Calculated properties

GLLB-SC predicts that Sr2PCl [R-3m] has a me* of 0.50 mₑ.

r2SCAN predicts that VZr3Ti2N6 [P-3m1] (on the lattice of HfZr3Ti2N6) has a mean nearest-neighbour distance of 2.209 Å and a mean distance d_avg of the 6 nearest atoms from the V site of 2.172 Å.